We ran r²SCAN+rVV10 on a surface O atom (bonded to H and Ti, and to Ti of the adsorbate; 0.5 Å above the adsorbate-free surface's top heavy atom) beside the adsorbed product of the step O-TiCl3* + H2O → O-TiCl2(OH)* + HCl (earlier: TiCl4 binds at O-H and loses Cl as HCl) on OH-terminated anatase TiO₂(001) (4.7 terminal OH nm⁻²) (surface coverage 0.78 nm⁻²) (remark: the real surface's full reconstruction is left out; the product may have lower forms) and found that its bond length O-H is 0.96 Å, its bond length O-Ti is 1.99 Å and its bond length O-Ti (to the adsorbate) is 1.96 Å.
We ran r²SCAN+rVV10 on a surface O atom (bonded to H and Si, and to Hf of the adsorbate; 0.1 Å above the adsorbate-free surface's top heavy atom) beside the adsorbed product of the step B-O-H* + HfCl4 → B-O-HfCl3* + HCl (earlier: BCl3 binds at O-H and loses Cl as HCl, then H2O replaces the grafted group's Cl with OH, releasing HCl (twice)) on (101) surface of α-cristobalite SiO₂ with a single-silanol density of 4.9 nm⁻² (surface coverage 0.61 nm⁻²) (remark: the product may have lower forms) and found that its bond length O-H is 0.97 Å, its bond length O-Si is 1.66 Å and its bond length O-Hf (to the adsorbate) is 2.35 Å.
When a surface O atom (bonded to H and 2 Zn; accepting an H bond from O; 0.2 Å above the adsorbate-free surface's top heavy atom) beside reacted EtSH (split into C2H5S (on Zn) and H (on O)) on hydroxyl-terminated wurtzite ZnO(0001) with bridging OH at a surface density of 5.6 nm⁻² (surface coverage 0.92 nm⁻²) is calculated with r²SCAN+rVV10 (remark: the slab has an unscreened polarization field; other products may be lower), the bond length O-H is 0.96 Å, the bond length O-Zn is 2.10 Å and the hydrogen-bond length from H to its acceptor (accepted from O) is 1.67 Å.
We ran r²SCAN+rVV10 on a surface O atom (bonded to H and Ga, and to Ru of the adsorbate; donating an H bond to O; 0.4 Å below the adsorbate-free surface's top heavy atom) beside intact adsorbed RuO4 on amorphous InGaZnO₄ with a surface OH density of 6.9 nm⁻² (surface coverage 0.86 nm⁻²) (remark: one small patch, and a learned potential made the glass; the surface is metastable, as it has a lower form) and found that its bond length O-H is 0.97 Å, its bond length O-Ga is 1.83 Å, its bond length O-Ru (to the adsorbate) is 2.38 Å and its hydrogen-bond length from H to its acceptor (donated to O) is 1.97 Å.